## Si(111)–CH3 (one Si–CH3 bond on each surface Si), surface C atom (bonded to 3 H, and to B of the adsorbate; 2.7 Å above the adsorbate-free surface's top heavy atom) beside reacted BF3 (split into CH3BF2 (with CH3 from the slab, with no bond to the surface) and F (on Si)), coverage 0.87 per nm²
r²SCAN+rVV10 results
remark: other products may be lower
shortest C–H bond length: 1.09 angstrom
longest C–H bond: 1.10 angstrom
bond length between surface C and adsorbate B: 1.55 angstrom

## amorphous InGaZnO4 quenched at 3 K/ps, O atom (bonded to 1 In and 2 Ga; 2.32 Å from the defect) at an O vacancy (charge +2; the missing O was bonded to 2 In, 1 Ga and 1 Zn; nearest metals In at 2.3 Å, Zn at 2.4 Å, In at 2.4 Å, Ga at 2.7 Å and Zn at 3.2 Å)
HSE06 on r²SCAN geometries results
remark: such values missed their lab check; a learned potential made the glass
electric quadrupole coupling constant C_Q of the O-17 nucleus: 5.78 MHz

## (0001)-oriented β-Si3N4 with surface concentrations of 6.0 × 10¹⁴ NH2/cm² and 6.0 × 10¹⁴ NH/cm², C atom (in C8H8O2Ru; bonded to H, 2 C and Ru; C-C 1.43 to 1.51 Å, C-Ru 2.23 Å; one of 2 alike) of the adsorbed product of the step Ru(chd)(CO)3 → Ru(chd)(CO)2* + CO (chd = 1,3-cyclohexadiene), coverage 0.67 per nm²
HSE06 ΔSCF on r²SCAN+rVV10 geometries results
remark: its lab check passed, but had no case like this; the product may have lower forms
C 1s BE (vs. E_vac of the adsorbate-free surface, one-point calibration to experiment): 287.99 eV

## Rh2Si (No. 62), (101) facet, outer planes as cut: Rh/Rh/Rh/Si at depths of 0.0/0.2/0.4/0.7 Å, number 2 by rising energy of 2 such terminations, which differ deeper down, axes: 5.5 × 3.9 × 7.4 Å
r²SCAN+rVV10//rev-vdW-DF2 results
remark: not checked against measurements
γ_surf (at mid-range chemical potentials): 3.19 J m⁻²

## 4H-SiC (No. 186), As-vacancy pair (As_Si–V_Si), 4H polytype, charge -1, spin 1, on the quasi-cubic site of Si and the quasi-cubic site of Si, about C1 symmetry, nucleus: Si with 4 C at 1.83 to 1.90 Å, 1.83 Å from the atom with the most spin, the lower in isotropic coupling's size of 2 such
hybrid DFT (HSE06) results
remark: the isotropic part lacks core polarization
²⁹Si principal hyperfine coupling constant (smallest in magnitude): 15.9 MHz
middle principal silicon-29 HFC value by magnitude: 16.0 MHz
largest-magnitude principal value of the ²⁹Si hyperfine tensor: 16.7 MHz

## Os (No. 194), freestanding [2-1-10]-oriented nanowire, 0.44 nm in diameter,, 3 atoms per repeat
RPBE on rescaled r²SCAN geometries results
remark: this method missed its lab check on elements' work functions
work function: 4.53 eV

## gaseous Zr(MeCp)Me(OMe)⁻, singlet, anion of: methoxo(methyl)(methylcyclopentadienyl)zirconium
ωB97M-V//ωB97X-D3(BJ) results
ΔE_elec(triplet − singlet): 0.16 eV

## a-SiO2 with a surface OH coverage of 4.1 per nm², reaction [CH3O3S]* + MoO2Cl2 → Cl* + [CH3O3S]MoO2Cl at a full inhibitor layer of methanesulfonic acid (bound by MeSO3H + OH* → CH3SO3* + H2O; 3.4 per nm²), 1.45 nm² cell, gas at 10 Pa
transition-state theory on optB88-vdW//r²SCAN+rVV10 results
remark: not checked against measurements; one patch of a glass that a learned potential made; the slab has a lower form; with estimated vibrations
base-10 logarithm of the product desorption rate constant in s⁻¹ at 400 °C: 13.1

## Ge, As_i diffusion, path: the lowest for long-range travel, charge +1
DFT (r2SCAN) results
remark: a rival form or path lies close; this method missed its lab check
energy barrier to migration with the cell volume changed hydrostatically by -1.5%: 0.185 eV
energy barrier to migration with the cell volume changed hydrostatically by +1.5%: 0.225 eV
migration energy at -2% biaxial strain in the (001) plane for the most favorable orientation: 0.263 eV
migration energy at +2% biaxial strain in the (001) plane for the most favorable orientation: 0.295 eV
diffusion barrier for the most favourable orientation under uniaxial [110] loading, strain -1%: 0.202 eV
diffusion barrier for the most favourable orientation under uniaxial [110] loading, strain +1%: 0.195 eV

## *COOH → *CO2 + *H over Ru(10-15)
r²SCAN+rVV10//rev-vdW-DF2 results
remark: not checked against measurements
reaction energy with each species adsorbed separately: -0.78 eV

## RhAl (No. 221), zirconium on an aluminum site at an antiphase domain boundary lying on (110), with a shift of 1/2[1-11], after sliding sideways from the ideal structure
DFT (r2SCAN) results
zirconium Bader net charge at the nearest site to the fault plane: 1.66 e
nearest-neighbor distance of Zr on the site nearest the fault plane: 2.59 angstrom
Bader charge on Zr in the bulk-like region far from the fault: 1.69 e
shortest interatomic distance to Zr at a site far from the fault: 2.641 angstrom
relaxation volume Ω_rel in the bulk-like region distant from the fault: 9.8 Å^3

## zircon-type HfSiO4, Hf vacancy (V_Hf), charge -1, spin 1/2, about C1 symmetry, nucleus: Hf with 8 O at 2.09 to 2.28 Å, 4.23 Å from the atom with the most spin
hybrid DFT (HSE06) results
remark: this charge is never the stable one; the isotropic part lacks core polarization
isotropic component of the ¹⁷⁷Hf hyperfine tensor: -1.21 MHz
axial hyperfine constant b of hafnium-177 with A∥ = a + 2b: 0.13 MHz

## a-HfO2 with a surface OH coverage of 6.7 per nm², reaction O-H* + HfCpCl3 → O-Hf(C5H5)Cl2* + HCl (HfCpCl3 = trichloro(cyclopentadienyl)hafnium) at a full inhibitor layer of (dimethylamino)trimethylsilane (bound by SiMe3(NMe2) + H* → SiC3H9* + C2H7N; 2.5 per nm²), 1.19 nm² cell, gas at 10 Pa
transition-state theory on optB88-vdW//r²SCAN+rVV10 results
remark: not checked against measurements; from a constrained structure, not a true saddle; one patch of a glass that a learned potential made; with estimated vibrations
log10 of the surface reaction rate constant relative to the adsorbed state, k in s⁻¹, T = 250 °C: -2.9

## a free-standing (11-20) film of 5 cation layers cut from wurtzite (P63mc) GaN, bare
r²SCAN+rVV10 results
remark: not checked against measurements
separation of cation layers 1 and 2 (layer 1 outermost, mean of the two faces): 1.345 angstrom
separation of cation layers 2 and 3 (layer 1 outermost, mean of the two faces): 1.638 angstrom

## the gas-phase dissociative electron attachment e⁻ + TaCl4(NHtBu) → TaCl3(NHtBu) + Cl⁻
PBE0-D3(BJ)//ωB97X-D3(BJ) results
remark: not checked against measurements
thermochemical threshold E_th(0 K): 0.21 eV

## NiAl (No. 221), substitutional Cu on the Al site (Cu_Al)
RPBE results
remark: not checked against measurements
ΔE_f relative to the most stable Cu site (Ni-rich limit set by E_f = 0 for a native defect): 0.00 eV
ΔE_f relative to the most stable Cu site (Al-rich limit set by E_f = 0 for a native defect): 1.08 eV
formation energy relative to the most stable Cu site, at the midpoint of the chemical potential range: 0.18 eV